r²SCAN+rVV10 with HSE06 band edges predicts that I-42d CuInSe2(110)/P-4m2 Ga2AsP(100) [zincblende (110)] (remark: not checked against measurements) has a valence offset (film less substrate) of -0.11 eV and a conduction offset (film less substrate) of -1.13 eV.

r²SCAN+rVV10 with HSE06 band edges predicts that P4bm Ba2TiSi2O8(100)/R-3c Ga2O3(0001) has a valence offset (film less substrate) of -0.35 eV and a conduction offset (film less substrate) of 0.88 eV.

r²SCAN+rVV10 with HSE06 band edges predicts that I222 Ag2BaSnS4(001) on Ia-3 Sc2O3(100) has a valence offset (film less substrate) of 2.36 eV and a conduction offset (film less substrate) of -2.00 eV.

r²SCAN+rVV10 with HSE06 band edges predicts that R-3 La4Ti3O12(0001)/C2/c Ta2O5(100) has a valence offset (film less substrate) of 0.37 eV and a conduction offset (film less substrate) of 0.18 eV.

r²SCAN+rVV10 gives I-42d AgGaS2(101)/I-42d CuInS2(101) (remark: not checked against measurements) a valence offset (film less substrate) of -0.75 eV and a conduction offset (film less substrate) of 0.48 eV.

r²SCAN+rVV10 with HSE06 band edges predicts that Ia-3 Dy2O3(110)/F-43m InP(110) (remark: 4f levels left out) has a valence offset (film less substrate) of -1.91 eV and a conduction offset (film less substrate) of 2.20 eV.

r²SCAN+rVV10 with HSE06 band edges gives P2/c GdTaO4(001)/Cm ScAl3N4(010) [wurtzite (11-20)] (remark: 4f levels left out) a valence offset (film less substrate) of -0.75 eV and a conduction offset (film less substrate) of -0.19 eV.

r²SCAN+rVV10 with HSE06 band edges predicts that P3221 SiO2(10-10)/F-43m BN(110) has a valence offset (film less substrate) of -2.16 eV and a conduction offset (film less substrate) of -0.08 eV.

r²SCAN+rVV10 with HSE06 band edges gives P-4m2 Ga2AsP(100) [zincblende (110)]/F-43m CuBr(110) (remark: not checked against measurements) a valence offset (film less substrate) of 0.46 eV and a conduction offset (film less substrate) of 0.03 eV.

r²SCAN+rVV10 with HSE06 band edges gives I-42d ZnSiAs2(110)/Fd-3m Si(110) (remark: not checked against measurements) a valence offset (film less substrate) of -0.09 eV and a conduction offset (film less substrate) of 0.49 eV.

r²SCAN+rVV10 with HSE06 band edges predicts that Fm-3m CeO2(110)/Pnma LaGaO3(001) has a valence offset (film less substrate) of -0.19 eV and a conduction offset (film less substrate) of -2.22 eV.

r²SCAN+rVV10 with HSE06 band edges predicts that Fm-3m NaCl(100) on I-42m Cu2WS4(001) has a valence offset (film less substrate) of -1.24 eV and a conduction offset (film less substrate) of 3.14 eV.

r²SCAN+rVV10 with HSE06 band edges gives P-4m2 CdZnTe2(100) [zincblende (110)] on Pmn21 AgCd2GaS4(100) a valence offset (film less substrate) of 0.98 eV and a conduction offset (film less substrate) of 0.28 eV.

r²SCAN+rVV10 with HSE06 band edges predicts that Pnma GdScO3(001) on P42/mnm SnO2(100) (remark: 4f levels left out) has a valence offset (film less substrate) of -0.14 eV and a conduction offset (film less substrate) of 3.28 eV.

r²SCAN+rVV10 with HSE06 band edges predicts that Fd-3m ZnGa2O4(111)/Pbcn CaNb2O6(100) has a valence offset (film less substrate) of 1.16 eV and a conduction offset (film less substrate) of 0.30 eV.

r²SCAN+rVV10 with HSE06 band edges predicts that I4/mmm Ba2SnO4(001)/P-3m1 Ge2As2Te5(0001) has a valence offset (film less substrate) of -0.86 eV and a conduction offset (film less substrate) of 3.11 eV.

r²SCAN+rVV10 with HSE06 band edges gives F-43m InSb(110)/Pnma GeS(001) a valence offset (film less substrate) of 0.60 eV and a conduction offset (film less substrate) of -1.00 eV.

r²SCAN+rVV10 gives I-42d ZnGeAs2(110)/I-42d ZnSiAs2(110) (remark: not checked against measurements) a valence offset (film less substrate) of 0.23 eV and a conduction offset (film less substrate) of -0.51 eV.

r²SCAN+rVV10 with HSE06 band edges predicts that F-43m CuBr(110)/F-43m ZnS(110) (remark: not checked against measurements) has a valence offset (film less substrate) of 0.97 eV and a conduction offset (film less substrate) of -0.25 eV.

r²SCAN+rVV10 with HSE06 band edges predicts that Cmce Bi2TeO6(010) on I41/a SrZnF4(001) has a valence offset (film less substrate) of 1.74 eV and a conduction offset (film less substrate) of -2.95 eV.

r²SCAN+rVV10 with HSE06 band edges gives P-4m2 AlInP2(100) [zincblende (110)] on I-42d CuInS2(110) (remark: not checked against measurements) a valence offset (film less substrate) of 0.11 eV and a conduction offset (film less substrate) of 1.11 eV.

r²SCAN+rVV10 with HSE06 band edges predicts that Cmcm Sr2Ta2O7(010)/I-42d CuInSe2(110) has a valence offset (film less substrate) of -3.28 eV and a conduction offset (film less substrate) of 0.33 eV.

r²SCAN+rVV10 with HSE06 band edges gives Pnma GeS(100) on R-3m MgCN2(11-20) a valence offset (film less substrate) of 0.96 eV and a conduction offset (film less substrate) of -2.37 eV.

r²SCAN+rVV10 with HSE06 band edges predicts that P-3m1 CaMg2As2(0001) on P-3m1 La2O3(0001) has a valence offset (film less substrate) of 2.58 eV and a conduction offset (film less substrate) of -0.85 eV.

r²SCAN+rVV10 with HSE06 band edges gives F-43m SiC(110)/Pnma LaGaO3(001) a valence offset (film less substrate) of 2.19 eV and a conduction offset (film less substrate) of -1.09 eV.

r²SCAN+rVV10 with HSE06 band edges predicts that Fd-3m ZnGa2O4(110)/F-43m SiC(110) has a valence offset (film less substrate) of -1.67 eV and a conduction offset (film less substrate) of 0.53 eV.

r²SCAN+rVV10 with HSE06 band edges gives F-43m InP(111)B/F-43m AlSb(111)A, lattice match 4 (remark: not checked against measurements) a valence offset (film less substrate) of -0.64 eV and a conduction offset (film less substrate) of -0.81 eV.

HSE06 predicts that I-42d CdSnP2(100)/I-42d CdSnAs2(100), lattice match 2 (remark: not checked against measurements) has a valence offset (film less substrate) of -0.41 eV and a conduction offset (film less substrate) of 0.60 eV.

r²SCAN+rVV10 with HSE06 band edges gives P42/nmc ZrO2(101) on R-3m GaGeTe(0001) a valence offset (film less substrate) of -3.17 eV and a conduction offset (film less substrate) of 1.72 eV.

r²SCAN+rVV10 with HSE06 band edges gives P2/c InTaO4(010)/Pmc21 AlGaN2(010) [wurtzite (10-10)] a valence offset (film less substrate) of -1.66 eV and a conduction offset (film less substrate) of -0.69 eV.

r²SCAN+rVV10 with HSE06 band edges gives Pmn21 Ag3PS4(010)/P-3m1 HfSe2(0001) a valence offset (film less substrate) of -0.19 eV and a conduction offset (film less substrate) of 1.11 eV.

r²SCAN+rVV10 with dielectric-dependent hybrid r²SCAN band edges predicts that I-42d AgAlTe2(101) on I-42d ZnSnSb2(101), fit 2 (remark: this method missed its lab check) has a valence offset (film less substrate) of -0.74 eV and a conduction offset (film less substrate) of 1.23 eV.